DFT results

Formula & Symmetry & Case & Functional & Remark & Result \\
\hline
ordered KTe$_{0.5}$Se$_{0.5}$ & P31m, #157 & - & r²SCAN with independent particles and HSE06's gap, where absorption reaches 1 per μm & by direct transitions alone, 2.25 eV above the indirect gap & absorption onset (α = 1 μm⁻¹) 3.38 eV \\
Pt2Te3 & R-3m & - & the Boltzmann equation for a metal (r²SCAN, scaled by Ziman's formula, with PBEsol's spin-orbit correction) & - & Ziman resistivity ρ$_{e}$-ph at T = 77 K (r²SCAN plus SOC correction, if any) 6.43 μΩ cm \\
Ac2O2Te & I4/mmm & - & r²SCAN+rVV10 & - & ΔE$_{f}$ -3.3 eV atom⁻¹ \\
Ge$_{7}$Se & P2/m, #10 & temperature: 300 & Boltzmann equation in r²SCAN & - & r2SCAN average phonon linewidth-to-frequency ratio at room temperature 0.5 %; off-diagonal fraction κ$_{OD}$/κ$_{L}$ at room temperature (BTE, r2SCAN) 2.45 % \\
Zn$_{7}$O$_{6}$S & P6$_{3}$, #173 & - & r2SCAN & - & shear modulus 41 GPa; Young's modulus 112 GPa \\
SrZn(CN$_{2}$)$_{2}$ & Ccce, #68 & - & HSEsol & - & ΔE$_{f}$ -0.5 eV atom⁻¹ \\
BeGeN2 & P-42c & - & r2SCAN & - & shear modulus 156 GPa; Young's modulus 377 GPa \\
Na$_{2}$CaNb$_{4}$O$_{8}$ & Cmce, #64 & - & the Bethe-Salpeter equation (on r²SCAN's bands, from G0W0's gap) & - & calculated optical gap (first bright exciton, based on the G₀W₀ band gap) 2.14 eV \\
Na$_{3}$SrTa$_{4}$O$_{12}$ & Im-3, #204 & - & r2SCAN & - & theoretical density 7.37 g/cc; decomposition energy ΔE$_{d}$ (compound minus competing phases) -9 meV atom⁻¹; cohesive energy per atom 6.53 eV atom⁻¹; Fermi-level density of states 0.15 per eV per atom \\
Sr$_{2}$CaAs$_{2}$ & I-42d, #122 & - & HSE06 & - & calculated band gap 0.7 eV \\
Sr2Fe2O5 & Ima2 & (211) surface & r2SCAN & - & surface energy 1.1 J/m2 \\
Zr$_{6}$RuSi$_{2}$ & P-62m, #189 & (21-31) surface & r2SCAN & - & surface energy 1.9 J/m2 \\
CrGeTaN$_{4}$ & P4$_{1}$22, #91 & - & r2SCAN & - & frequency shift per unit pressure of the highest Gamma-point phonon 4.80 cm⁻¹ per GPa; −∂ln ω/∂ln V of the highest-frequency phonon at Γ 1.41; dω/dP of the highest Raman-active mode 4.80 cm⁻¹ per GPa; lowest Grüneisen coefficient of Brillouin-zone-centre vibrations with frequencies exceeding 50 cm⁻¹ 0.12; hydrostatic bulk modulus 249 GPa; maximum phonon frequency ω$_{max}$ at the Gamma point (no NAC) 848 cm^-1 \\
SbBr$_{4}$ & P-43m, #215 & - & r²SCAN+rVV10, from the Fermi surface & - & ⟨ħω_p⟩ 2.32 eV \\
KAlTi7O16 & Pm & - & B3LYP & - & calculated band gap 4.9 eV \\
MgAlIrS$_{4}$ & Imma, #74 & - & HSE06 & - & calculated band gap 1.4 eV \\